First-principles data

When aqueous [Zr(HPO4)(H2PO4)(OH)(H2O)5] (dodecahedral, singlet, ligand bound by 2 phosphoryl O, protonated at phosphoryl O ×3; ligand, in any protonation state: phosphate) is calculated with B3LYP-D4/C-PCM with 12 explicit outer waters, the average Zr–O(phosphoryl) bond length is 2.101 Å, the ⟨r(Zr–OOH)⟩ is 2.083 Å, the ⟨r(Zr–OH2)⟩ is 2.322 Å, the number of hydrogen bonds donated to outer-sphere water molecules is 7 and the number of HOH···solute hydrogen bonds from the outer waters is 7.